{"formula": "SnPdSe4", "case": "nanosheet", "xc": "r2SCAN", "conduction band minimum below the vacuum level [eV]": 5.16}
{"formula": "W3V2N5", "sg": "Cm, monoclinic", "case": "Sb dopant on a W site (site 2 of 3), 1 in 9", "xc": "LDA", "DOS near E_F (about ±0.4 eV) [states/eV per atom]": 0.277}
{"formula": "Ga2ZnMg5", "sg": "P6_3/mmc, hexagonal", "case": "Li dopant on a Zn site, 1 in 6", "xc": "HSE06", "DOS near E_F (about ±0.4 eV) [states/eV per atom]": 0.247}
{"formula": "Sn4MoNb", "sg": "I4/mcm, tetragonal", "case": "Pb dopant on a Sn site, 1 in 16", "xc": "r2SCAN", "DOS near E_F (about ±0.4 eV) [states/eV per atom]": 0.570}
{"formula": "LiCa2RuO6", "sg": "P21/c", "case": "neutral Li vacancy, 40-atom cell", "xc": "optPBE-vdW", "DOS near E_F (about ±0.4 eV) [states/eV per atom]": 0.481, "spin polarisation near the Fermi level [%]": 25.38, "cell spin magnetic moment [μ_B]": 2.555, "maximum atom-resolved spin moment [μ_B]": 0.397}
{"formula": "Al2Ag2SeS3", "sg": "C2, monoclinic", "xc": "r2SCAN", "ΔH_f [eV per atom]": -0.87}
{"formula": "HfZrBi", "sg": "I4mm", "xc": "r²SCAN+SOC", "ΔH_f [eV per atom]": -0.23}
{"formula": "Ru6NbTa2Ti3", "sg": "I4/mmm, tetragonal", "case": "neutral Nb-on-Ta antisite defect, 24-atom cell, from the pure elements", "xc": "HSE06", "remark": "doubtful: it includes the strain energy of another functional's geometry", "E_form [eV]": 0.34}
{"formula": "Al4Ga3ZnCa2", "sg": "P-4m2, tetragonal", "case": "Cu dopant on a Ga site (4-fold site), 1 in 12", "xc": "PBEsol", "remark": "doubtful", "DOS near E_F (about ±0.4 eV) [states/eV per atom]": 0.241}
{"formula": "NiIr2Ru3", "sg": "P3m1, trigonal", "xc": "r2SCAN", "DOS near E_F (about ±0.2 eV) [states/eV per atom]": 1.015}
{"formula": "AlCuNiPt", "sg": "Pmmm, orthorhombic", "case": "neutral Cu monovacancy, 32-atom cell", "xc": "PBEsol", "DOS near E_F (about ±0.4 eV) [states/eV per atom]": 0.392}
{"formula": "Nb2Ti2SrO6", "sg": "Cmmm, orthorhombic", "case": "Cl dopant on an O site (3-fold site), 1 in 18", "xc": "PBEsol", "substitutional energy [eV]": 3.04}
{"formula": "Zr4N4BrClI2", "sg": "Fmm2, orthorhombic", "xc": "r²SCAN+D3(BJ)", "calculated band gap E_g [eV]": 1.78}
{"formula": "Ga2Cs2As2O", "sg": "C2/m, monoclinic", "xc": "WC", "electron band mass [m_e]": 0.28}
{"formula": "Cd6STe5", "sg": "C222, orthorhombic", "xc": "B3LYP", "calculated largest eigenvalue gap in the neighborhood of the Fermi level [eV]": 1.748, "calculated energy of the lowest unoccupied state relative to the highest occupied state [eV]": 1.748}
{"formula": "Ag5IrCa6", "sg": "C2/m, monoclinic", "case": "Cd dopant on an Ag site (next to 8 Ca), 1 in 15", "xc": "PBEsol", "substitutional energy [eV]": 0.08}
{"formula": "ZnPt14V", "sg": "P4/mmm, tetragonal", "case": "Ni dopant on a Pt site (site 1 of 5), 1 in 28", "xc": "HSE06", "remark": "doubtful: it includes the strain energy of another functional's geometry", "substitutional energy [eV]": -1.34}
{"formula": "HfMnAu4", "sg": "P4/mmm", "xc": "PBEsol", "remark": "without LO-TO splitting", "top zone-centre optical mode [cm⁻¹]": 185}
{"formula": "Zn3BeS2Se2", "sg": "Cmm2, orthorhombic", "case": "neutral Se monovacancy, 32-atom cell, from the pure elements", "xc": "SevenNet-l3i5+D3(BJ) (machine-learned potential)", "E_form [eV]": 3.47}
{"formula": "AlB2-type yttrium diboride", "case": "Rh dopant on an Y site, 1 in 8", "xc": "r2SCAN", "substitutional energy [eV]": 1.49}
{"formula": "Zn4PdPt(110) surface", "sg": "C2/m, monoclinic", "case": "13.4 Å film", "xc": "PBEsol", "DOS near E_F (about ±0.2 eV) [states/eV per atom]": 0.323}
{"formula": "SnPbS2(010) surface", "sg": "C2/m, monoclinic", "case": "4.1 Å film", "xc": "WC", "remark": "doubtful: it includes the strain energy of another functional's geometry", "E_surf [J m⁻²]": 0.31}
{"formula": "Cd5OS4(100) surface", "sg": "I-4m2, tetragonal", "case": "6.1 Å film", "xc": "r²SCAN+D3(BJ)", "remark": "doubtful: the cells may differ in a second way, such as a distortion that only some of them made, so their differences needn't come from the stated change", "calculated minimum direct energy gap [eV]": 1.397}
{"formula": "cadmium diarsenide", "sg": "I4_122, tetragonal", "case": "Nb dopant on a Cd site, 1 in 8", "xc": "TASK", "cell spin magnetic moment [μ_B]": 1, "maximum atom-resolved spin moment [μ_B]": 0.814}
{"formula": "half-Heusler RhZrSb", "xc": "r2SCAN", "longitudinal sound velocity v_l (polycrystalline) [km s⁻¹]": 5.359, "shear sound speed (polycrystalline) [km s⁻¹]": 2.871, "elastic Debye temperature θ_D [K]": 347.0}
{"formula": "Al6P5As", "sg": "C2, monoclinic", "xc": "HSE06", "calculated band gap E_g [eV]": 2.15}
{"formula": "zinc telluride(100) surface", "sg": "Pmmn, orthorhombic", "case": "8.6 Å film", "xc": "HSEsol", "calculated minimum direct energy gap [eV]": 2.602, "experiment": "bulk ZnTe (cubic, F-43m): band gap = 2.26 eV (300 K)"}
{"formula": "Co3RuSc4", "sg": "P4/mmm, tetragonal", "case": "Lu dopant on a Sc site (next to 8 Co), 1 in 16", "xc": "PBEsol", "substitutional energy [eV]": 0.33}
{"formula": "D024 Pt3Ti", "case": "Pb dopant on a Pt site (site 1 of 2), 1 in 24", "xc": "PBEsol", "DOS near E_F (about ±0.4 eV) [states/eV per atom]": 0.663}
{"formula": "Co5MoTi6", "sg": "Immm, orthorhombic", "xc": "PBEsol", "average volume per atom [Å3/atom]": 13.1}
{"formula": "Ag2SiS3", "sg": "Cmc2_1, orthorhombic", "xc": "LAK", "electron band mass [m_e]": 0.27}
{"formula": "ZnNiY2(110) surface", "sg": "Fm-3m, cubic", "case": "12.1 Å film", "xc": "HSE06", "remark": "doubtful: it includes the strain energy of another functional's geometry", "E_surf [J m⁻²]": 1.06}